First-principles data

r²SCAN run on RuCoAl (space group F-43m), neutral Al-on-Ru antisite, 24-atom cell finished: electronic DOS in a window of about ±0.4 eV centered on the Fermi energy = 0.649 states/eV per atom, spin polarization near EF = -36.99 %, M_tot per cell = 18.81 Bohr magnetons, largest single-site spin moment (m_max) = 1.949 Bohr magnetons
HSE06+D3(BJ) run on triclinic GaSH (space group P1, #1), As_S (site 1 of 2), 1 out of 8 (remark: doubtful: it includes the strain energy of another functional's geometry) finished: energy of substitution = 2.56 eV
r²SCAN run on WPd3, (100) film, about 9 Å thick ({0001} on the underlying hexagonal axes) finished: work function = 5.10 eV
PET-OMat-S (machine-learned potential) run on tetragonal YTi2Rh2 (space group I4/mmm, #139), Vac_Y[0], pure-element reservoirs, 25-atom supercell finished: energy of formation = 3.17 eV
MACE-MPA-0 (machine-learned potential) run on hexagonal ScPt2Zn3 (space group P6/mmm, #191), Zn_Pt[0], pure-element reservoirs, 36-atom supercell finished: energy of formation = 0.85 eV
MVS run on TiNi2Te3 (space group P21/m), Hf substituting for Ti, 1 in 4 finished: electronic DOS in a window of about ±0.4 eV centered on the Fermi energy = 0.797 states/eV per atom
HISS run on ScGeSe (space group P4/nmm), Y substituting for Sc, 12.5% Y (remark: doubtful) finished: electronic DOS in a window of about ±0.4 eV centered on the Fermi energy = 0.206 states/eV per atom
r²SCAN run on LuAu4 (space group I4/m), (101) surface, 10.5 Å film finished: average nearest-neighbor distance = 2.885 angstrom, slab thickness d between the centres of the outermost atoms = 9.697 angstrom, shortest nearest-neighbor distance = 2.834 angstrom
HSE06 run on SrBi2ZrO6 (space group R3), Ge substituting for Bi (site 2 of 2), 1 in 8 (remark: doubtful: the result may have an error that comes from the set-up or the analysis) finished: average distance from the dopant site to its 6 nearest neighbors = 2.492 angstrom
r²SCAN run on CaAuAs (space group P63mc) (remark: doubtful) finished: calculated bandgap = 0.00 eV
PBEsol run on MoCo3Ni4 (space group I4/mmm), (100) surface, 5.2 Å film finished: electronic DOS in a window of about ±0.2 eV centered on the Fermi energy = 1.464 states/eV per atom, spin polarization near EF = -45.82 %, largest single-site spin moment (m_max) = 1.873 Bohr magnetons
HSE06 run on ScZnIn2 (space group Cmcm), (001) surface, 9.9 Å film finished: electronic DOS in a window of about ±0.2 eV centered on the Fermi energy = 0.566 states/eV per atom
r²SCAN run on eitelite Na2MgC2O6, Vac_Mg[0], 44-atom host supercell finished: avg. 1NN radial relaxation around the defect (+ outward, − inward) = 0.225 angstrom, largest host-atom relaxation distance = 0.240 angstrom
HISS run on orthorhombic V5Cu (space group Cmmm, #65), (010) face, film 18.0 angstroms in thickness finished: electronic DOS in a window of about ±0.2 eV centered on the Fermi energy = 0.867 states/eV per atom
TASK run on trigonal ordered Sr0.5Ca0.5CuAs (space group P-3m1, #164), Cu_As[0], 24-atom host supercell finished: calculated HOMO-LUMO energy gap ΔEHL = 0.000 eV
MACE-MPA-0 (machine-learned potential) run on monoclinic Pd3Au4Cu (space group C2/m, #12), Vac_Au[0] (next to 4 Au, 3 Cu and 5 Pd), pure-element reservoirs, 32-atom supercell finished: energy of formation = 1.20 eV